At the HSEsol level, B substituting for N (site 2 of 4) in NbW4CN4 in P3m1 (1 in 16) shows a density of states within about 0.4 eV of the Fermi level of 0.303 states/eV per atom.
At the r2SCAN+SOC level, AuInBi in C2/m shows a density of states within about 0.4 eV of the Fermi level of 0.358 states/eV per atom.
At the OFR2 level, tetragonal tin(II) oxide shows a density of states within about 0.4 eV of the Fermi level of 0.046 states/eV per atom.
At the HSE06 level, an In atom occupying a Zn lattice site (In_Zn) (6-fold site) in Nb6Zn7 in R-3m (1 out of 28) shows a density of states within about 0.4 eV of the Fermi level of 0.415 states/eV per atom.
At the TM level, V2W in Fd-3m shows a density of states within about 0.4 eV of the Fermi level of 0.632 states/eV per atom.
At the PBEsol level, Zr6TiC7 in R-3m shows a density of states within about 0.4 eV of the Fermi level of 0.167 states/eV per atom.
At the r2SCAN+SOC level, a Zr atom occupying a Ti lattice site (Zr_Ti) (site 3 of 3) in MgTi5N6 in C2/m (1 out of 15) shows a density of states within about 0.4 eV of the Fermi level of 0.307 states/eV per atom.
At the vdW-DF2 level, Nb9Te17Se in Cm shows a density of states within about 0.4 eV of the Fermi level of 0.489 states/eV per atom.
At the HSE06 level, RhZn7 in Fm-3m shows a density of states within about 0.4 eV of the Fermi level of 0.284 states/eV per atom.
According to HSE06, Ca2MgRh3 in P6_3/mmc has a density of states within about 0.4 eV of the Fermi level of 0.446 states/eV per atom.
At the r2SCAN level, an Al atom occupying a Ga lattice site (Al_Ga) in HfZr2Ga2 in P4/mbm (1 out of 12) shows a density of states within about 0.4 eV of the Fermi level of 0.969 states/eV per atom.
At the HSE06 level, a neutral interstitial C atom (C_i) in ordered Hf0.25Zr0.75 in Pmm2 (32-atom host supercell) shows a density of states within about 0.4 eV of the Fermi level of 0.599 states/eV per atom.
At the HSEsol level, a neutral Rh interstitial in Ba2Rh in P-3m1 (36-atom cell) (remark: doubtful: the cells may differ in a second way, such as a distortion that only some of them made, so their differences needn't come from the stated change) shows a density of states within about 0.4 eV of the Fermi level of 0.538 states/eV per atom.
According to r2SCAN+rVV10, a Si atom occupying a Ge lattice site (Si_Ge) in Fe6BGe2 in P-62m (1 out of 6) has a density of states within about 0.4 eV of the Fermi level of 0.440 states/eV per atom, a spin polarisation near the Fermi level of -61.72 %, a net spin moment of the cell of 40.92 μB and a largest spin moment on one atom of 2.542 μB.
At the r2SCAN+D3(BJ)-ATM level, a Zr atom occupying a Mo lattice site (Zr_Mo) in beta-Mn-type Mo3Al2C (1 out of 12) shows a density of states within about 0.4 eV of the Fermi level of 0.553 states/eV per atom.
According to r2SCAN+SOC, V6RhSi in Pm-3 has a density of states within about 0.4 eV of the Fermi level of 1.056 states/eV per atom.
At the HSE06 level, a Zn atom occupying an Al lattice site (Zn_Al) (site 2 of 3) in FeAl6 in Cmcm (1 out of 24) shows a density of states within about 0.4 eV of the Fermi level of 0.236 states/eV per atom.
According to HSE06, a neutral N-on-C antisite defect (N_C) (site 4 of 6) in Ti5Nb2C6N in P1 (28-atom host supercell) has a density of states within about 0.4 eV of the Fermi level of 0.237 states/eV per atom.
According to LDA, TiNi12Sb3 in P4/mmm has a density of states within about 0.4 eV of the Fermi level of 0.667 states/eV per atom.
At the HSEsol level, a Pd atom occupying a Pt lattice site (Pd_Pt) in Nb2Mn3Pt in R-3m (1 out of 4) shows a density of states within about 0.4 eV of the Fermi level of 0.551 states/eV per atom.
At the HSE06 level, a Zn atom occupying an Al lattice site (Zn_Al) in ordered ZrIn0.5Al0.5 in P4/mmm (1 out of 8) shows a density of states within about 0.4 eV of the Fermi level of 0.528 states/eV per atom.
According to LDA, Pt substituting for Rh in B2 RhAl in Pm-3m (1 in 16) has a density of states within about 0.4 eV of the Fermi level of 0.396 states/eV per atom.
According to PBEsol, a neutral Au-on-Pd antisite defect (Au_Pd) (site 2 of 2) in Pd3AuTe8 in C2/m (36-atom host supercell) has a density of states within about 0.4 eV of the Fermi level of 0.507 states/eV per atom.
At the PBEsol level, CoCu6Al in Pmmm shows a density of states within about 0.4 eV of the Fermi level of 0.515 states/eV per atom and a largest spin moment on one atom of 1.194 μB.
According to r2SCAN+rVV10, In substituting for Al (11-fold site) in Fe5Al8 in I-43m (1 in 16) has a density of states within about 0.4 eV of the Fermi level of 0.376 states/eV per atom, a spin polarisation near the Fermi level of -36.79 %, a net spin moment of the cell of 16.62 μB and a largest spin moment on one atom of 2.326 μB.
At the MS0 level, a Hf atom occupying a Ti lattice site (Hf_Ti) in Ti2MoCo in Fm-3m (1 out of 16) shows a density of states within about 0.4 eV of the Fermi level of 0.727 states/eV per atom.
At the MS1 level, a neutral Zr-on-Pd antisite defect (Zr_Pd) (site 2 of 3) in Zr3Pd5 in P4/mmm (32-atom host supercell) shows a density of states within about 0.4 eV of the Fermi level of 0.651 states/eV per atom.
At the HSE06 level, a Ta atom occupying a Zr lattice site (Ta_Zr) in ZrAg2 in I4/mmm (1 out of 9) shows a density of states within about 0.4 eV of the Fermi level of 0.350 states/eV per atom.
At the r2SCAN level, an Ag atom occupying a Cu lattice site (Ag_Cu) in CuTi2Te4 in I4_1/amd (1 out of 4) shows a density of states within about 0.4 eV of the Fermi level of 0.514 states/eV per atom, a spin polarisation near the Fermi level of 72.50 %, a net spin moment of the cell of 4.132 μB and a largest spin moment on one atom of 0.622 μB.
At the mBEEF level, a Rh atom occupying a Fe lattice site (Rh_Fe) (site 1 of 2) in 6H-BaFeO3 in P6_3/mmc (1 out of 6) shows a density of states within about 0.4 eV of the Fermi level of 0.272 states/eV per atom, a spin polarisation near the Fermi level of -29.49 %, a net spin moment of the cell of 18.45 μB and a largest spin moment on one atom of 3.868 μB.
At the rev-vdW-DF2 level, ZrTiS2Se2 in C2/m shows a density of states within about 0.4 eV of the Fermi level of 0.372 states/eV per atom.
According to vdW-DF-cx, a La atom occupying a Ba lattice site (La_Ba) in double perovskite Ba2NiOsO6 (1 out of 8) has a density of states within about 0.4 eV of the Fermi level of 0.515 states/eV per atom, a spin polarisation near the Fermi level of 30.07 %, a net spin moment of the cell of 15.8 μB and a largest spin moment on one atom of 1.577 μB.